Zn$_4$SeTe$_2$S (space group No. 8) by GGA-PBEsol (remark: doubtful) => static relative permittivity 10.9
CoCaLiH$_6$ (space group No. 216) by GGA-PBEsol => static relative permittivity 11.2
Al$_2$Cu$_2$Se$_3$Te (space group No. 5) by GGA-PBEsol (remark: doubtful) => static relative permittivity 10.8
Y$_2$C$_3$N$_6$ (space group No. 12) by GGA-PBEsol => static relative permittivity 11.2
KCl by GGA-PBEsol => static relative permittivity 5.2 [lab value: static permittivity = 4.85 (291 K, at 63 MHz, powder value converted to compact solid, high-frequency powder measurement)]
HfSc$_2$BaO$_6$ (space group No. 26) by r2SCAN+D3(BJ) => static relative permittivity 23.9
Al2AsSb (space group I-42d) by GAM (remark: doubtful) => static relative permittivity 12.8
SnCdCl$_6$ (space group No. 148) by GGA-PBEsol => static relative permittivity 11.5
Sr$_3$RaS$_4$ (space group No. 65) by GAM => static relative permittivity 14.5
WLi$_2$O$_4$ (space group No. 148) by r²SCAN => static relative permittivity 5.0 [lab value: static permittivity = 5.5 (rhombohedral, ceramic, microwave frequency)]
CaSnN2 (space group R-3m) by GGA-PBEsol => static relative permittivity 22.4
BeZnTeSe (space group Pmc21) by GGA-PBEsol => static relative permittivity 9.6